Computed values

Formula	Symmetry	Case	Method	Work function φ [eV]
Mo15 S19	P63/m	(10-10) surface	r2SCAN	5.52
tau-MnAl	P4/mmm	(101) surface	r2SCAN	4.66